Simulation summary

[HSE] InSnZn (F-43m), (110)-oriented surface, 13.9 Å thick layer: E_vac − EF = 4.15 eV
[r²SCAN] GdP (Fm-3m), (110) surface, 10.0 Å film: E_vac − EF = 3.77 eV
[LDA] CoGe2Y (Cmcm), (100)-oriented surface, 4.1 Å thick layer: E_vac − EF = 3.56 eV
[r²SCAN] Pd2PtSn2 (Cmc21), (100)-oriented surface, 6.5 Å thick layer: E_vac − EF = 4.57 eV
[GGA-PBEsol] MnFeGa (I4mm), (110) surface, 5.5 Å film (remark: doubtful): E_vac − EF = 4.69 eV
[r²SCAN] Au4BaLa (P6/mmm), (11-20)-oriented surface, 4.8 Å thick layer: E_vac − EF = 3.84 eV
[HSE] Sc3Y2 (I4/mmm), (110)-oriented surface, 9.5 Å thick layer: E_vac − EF = 2.68 eV
[MS1] As2BaNbRh (I-4m2), (100)-oriented surface, 12.2 Å thick layer: E_vac − EF = 3.81 eV
[vdW-DF-cx] InLaRu (P-62m), (10-10)-oriented surface, 6.4 Å thick layer: E_vac − EF = 2.32 eV
[rev-vdW-DF2] Ag2GaS4Sr, film, in (100) orientation,, ≈10-Å-thick layer with the outermost S substituted by Te, indices in the ordered crystal's lattice basis: E_vac − EF = 5.64 eV
[rMS-RPBEl] W2Ga2Al7 (C2/m), (010) surface, 12.2 Å film: E_vac − EF = 3.91 eV
[r²SCAN] FePt3 (I4/mmm), (100)-oriented surface, 7.7 Å thick layer: E_vac − EF = 5.11 eV
[GGA-PBEsol] Al2InNi3, film, in (110) orientation,, ≈8-Å-thick layer with the outermost Al substituted by Si, indices in the ordered crystal's lattice basis: E_vac − EF = 4.83 eV
[r²SCAN] AlFe5Si4 (P4/mmm), (101)-oriented surface, 5.4 Å thick layer: E_vac − EF = 4.47 eV
[r2SCAN+SOC] TaW2Mo2 (R-3m), (0001) surface, 9.1 Å film: E_vac − EF = 4.07 eV
[LDA] HfMgSc, film, in (100) orientation,, ~8 Å thick, outermost Mg replaced by Zn: E_vac − EF = 3.11 eV
[SG4] Ge3Ti2Zn (Amm2), (010)-oriented surface, 5.5 Å thick layer (remark: doubtful: the cells may differ in a second way, such as a distortion that only some of them made, so their differences needn't come from the stated change): E_vac − EF = 4.37 eV
[SG4] Bi2SnZn (I-42d), (110)-oriented surface, 6.9 Å thick layer: E_vac − EF = 4.22 eV
[GGA-PBEsol] Hg2NbF6 (P-31m), (10-10) surface, 17.3 Å film (remark: doubtful): E_vac − EF = 6.53 eV
[r²SCAN] NiRu3Y4 (I4/mmm), (100)-oriented surface, 11.9 Å thick layer: E_vac − EF = 3.59 eV
[WC] Co2NiRu2Si10 (C2/m), (100)-oriented surface, 9.1 Å thick layer: E_vac − EF = 4.22 eV
[SCAN+rVV10] CCrNW (P3m1), (11-20)-oriented surface, 4.2 Å thick layer (remark: doubtful): E_vac − EF = 4.48 eV
[r²SCAN] MgPt2Y (Fm-3m), (110)-oriented surface, 9.4 Å thick layer: E_vac − EF = 3.40 eV
[rVV10] Mo2S5SeTi (Cm), nanosheet, N = 2 layers (remark: doubtful): E_vac − EF = 5.99 eV